According to r²SCAN, the neutral point defect v_Mn in Ag2 Mg1 Mn1 O4 (space group P2/m, monoclinic) (supercell of 32 atoms) (remark: doubtful: the moment doesn't fit the electron count, so bands are partly filled on this k-mesh) has a total magnetization of the cell of 7.121 μB and a largest atomic spin magnetic moment of 2.830 μB.
At the MS0 level, a neutral Al vacancy (site 5 of 7) in Al7P5As2 (space group R3m) (56-atom cell) (remark: doubtful: the moment doesn't fit the electron count, so bands are partly filled on this k-mesh) shows a total magnetization of the cell of 1.223 μB and a largest atomic spin magnetic moment of 0.297 μB.
According to r²SCAN+rVV10, the point defect Te_Ta in M-type LuTaO4 (space group C2/c, monoclinic) (1/4 substitution) has a total magnetization of the cell of 1 μB and a largest atomic spin magnetic moment of 0.210 μB.
According to GGA-PBEsol, the point defect P_S (site 2 of 2) in Cd5 O1 S4 (space group I-4m2, tetragonal) (1/12 substitution) (remark: doubtful: it relaxed to a cell whose proportions differ from the given one's by over 8%) has a total magnetization of the cell of 0.966 μB and a largest atomic spin magnetic moment of 0.288 μB.
At the mBJ level, the point defect N_O in B1 ZnO (25% N substitution) shows a total magnetization of the cell of 0.972 μB and a largest atomic spin magnetic moment of 0.483 μB.
At the GGA-PBEsol level, the point defect Fe_Ga in Ga1 In1 O4 Zn1 (space group R3m, rhombohedral) (1/7 substitution) shows a total magnetization of the cell of 5 μB and a largest atomic spin magnetic moment of 3.765 μB.
At the r²SCAN level, the point defect Au_Mg in C2 Mg1 (space group P42/mnm, tetragonal) (1/16 substitution) shows a total magnetization of the cell of 1 μB and a largest atomic spin magnetic moment of 0.366 μB.
At the r²SCAN level, Bi substituting for Si (site 1 of 2) in SiO2 (space group Ibam) (1 in 12) shows a total magnetization of the cell of 1 μB and a largest atomic spin magnetic moment of 0.258 μB.
According to GGA-PBEsol, the neutral point defect v_O (6-fold site) in Mg6 Ni1 O8 (space group Fm-3m, cubic) (supercell of 60 atoms) has a total magnetization of the cell of 2 μB and a largest atomic spin magnetic moment of 0.367 μB.
According to r²SCAN, the point defect Ge_N in La4 N2 Se3 (space group C2/c, monoclinic) (12.5% Ge substitution) has a total magnetization of the cell of 1 μB and a largest atomic spin magnetic moment of 0.356 μB.
According to r²SCAN+D3(BJ), P substituting for S (site 2 of 2) in Zr3S2Se4 (space group P3m1) (12.5% P) (remark: doubtful) has a total magnetization of the cell of 0.333 μB and a largest atomic spin magnetic moment of 0.065 μB.
At the r²SCAN level, the point defect Te_Cl (site 2 of 2) in Cl3 Cs2 I3 Zr1 (space group Fmm2, orthorhombic) (8.33% Te substitution) shows a total magnetization of the cell of 1.001 μB and a largest atomic spin magnetic moment of 0.432 μB.
According to LDA, In substituting for Sn in VPd9Sn2 (space group P4/mmm) (1 in 4) (remark: doubtful) has a total magnetization of the cell of 1.406 μB.
At the r²SCAN+D3(BJ) level, a vanadium dopant on a Hf site in Hf1 S3 (space group P21/m, monoclinic) (1/8 substitution) shows a total magnetization of the cell of 1 μB and a largest atomic spin magnetic moment of 1.217 μB.
At the r²SCAN level, the point defect Nb_Ti in ordered Zr0.5Ti0.5SiO4 (space group Cm, monoclinic) (1/4 substitution) shows a total magnetization of the cell of 1 μB and a largest atomic spin magnetic moment of 0.311 μB.
At the LDA+U level, the point defect W_Ca in orthorhombic CaF2 (1/8 substitution) shows a total magnetization of the cell of 4 μB and a largest atomic spin magnetic moment of 2.966 μB.
According to PBEsol+D3(BJ), the neutral point defect v_Cs (next to 6 H) in Br1 Cs5 H4 (space group C2/m, monoclinic) (supercell of 30 atoms) has a total magnetization of the cell of 1 μB and a largest atomic spin magnetic moment of 0.029 μB.
At the LDA level, the neutral point defect S_Mo (next to 3 S and 3 Se) in Mo2 S3 Se3 W1 (space group P3m1, trigonal) (supercell of 36 atoms) (remark: doubtful) shows a total magnetization of the cell of 0.500 μB and a largest atomic spin magnetic moment of 0.072 μB.
At the HSE level, the point defect S_O (3-fold site) in TmC3O6H3 (space group R3m, rhombohedral) (16.7% S substitution) shows a total magnetization of the cell of 2 μB and a largest atomic spin magnetic moment of 1.984 μB.
At the r²SCAN+D4 level, the neutral point defect v_In (site 2 of 3) in ordered In0.5Al0.5N (space group Cm, monoclinic) (supercell of 32 atoms) shows a total magnetization of the cell of 3 μB and a largest atomic spin magnetic moment of 0.641 μB.
At the r²SCAN level, the point defect In_Co in Co1 Ga2 S4 (space group I-4, tetragonal) (20% In substitution) shows a total magnetization of the cell of 11 μB and a largest atomic spin magnetic moment of 2.284 μB.
At the r²SCAN level, Sn substituting for As in In2Al2P3As (space group Fmm2) (1 in 4) shows a total magnetization of the cell of 0.926 μB and a largest atomic spin magnetic moment of 0.146 μB.
According to mTASK, the point defect Mg_Li in Li1 O1 (space group C2/m, monoclinic) (12.5% Mg substitution) has a total magnetization of the cell of 1 μB and a largest atomic spin magnetic moment of 0.482 μB.
According to BLYP, the point defect Ir_Ca in Ca1 O5 V2 (space group P21/m, monoclinic) (1/4 substitution) has a total magnetization of the cell of 1 μB and a largest atomic spin magnetic moment of 0.946 μB.
According to r²SCAN, Pb substituting for In (site 4 of 4) in In2SiO5 (space group P-1) (1 in 8) has a total magnetization of the cell of 0.926 μB and a largest atomic spin magnetic moment of 0.184 μB.
At the mBEEF level, the neutral point defect Sb_In (site 5 of 5) in As3 Ga2 In5 Sb4 (space group Cm, monoclinic) (supercell of 42 atoms) (remark: doubtful) shows a total magnetization of the cell of 0.444 μB and a largest atomic spin magnetic moment of 0.079 μB.
At the r²SCAN+rVV10 level, Zn substituting for Li (site 2 of 2) in Li2CoSnS4 (space group Pc) (1 in 8) shows a total magnetization of the cell of 11 μB and a largest atomic spin magnetic moment of 2.372 μB.
At the r²SCAN level, the point defect Cu_Zn (site 4 of 4) in ordered Mg0.5Zn0.5S0.625Se0.375 (space group P3m1, trigonal) (1/12 substitution) (remark: doubtful: the moment doesn't fit the electron count, so bands are partly filled on this k-mesh) shows a total magnetization of the cell of 0.556 μB and a largest atomic spin magnetic moment of 0.207 μB.
At the GGA-PBEsol level, the point defect Bi_Pb (6-fold site) in minium (Pb3O4) (1/12 substitution) shows a total magnetization of the cell of 0.926 μB and a largest atomic spin magnetic moment of 0.129 μB.
According to HSE, the point defect Sn_Sb (site 1 of 5) in Ga4 In2 P1 Sb5 (space group P3m1, trigonal) (1/20 substitution) (remark: doubtful) has a total magnetization of the cell of 0.499 μB and a largest atomic spin magnetic moment of 0.061 μB.
At the r²SCAN+D3(BJ) level, the neutral point defect Br_i in Br1 Cl3 W1 (space group Immm, orthorhombic) (supercell of 30 atoms) shows a total magnetization of the cell of 1.001 μB and a largest atomic spin magnetic moment of 0.359 μB.
At the HSE level, the neutral point defect v_Sc in a sheet of In1 S3 Sc1 (supercell of 20 atoms) shows a total magnetization of the cell of 1 μB.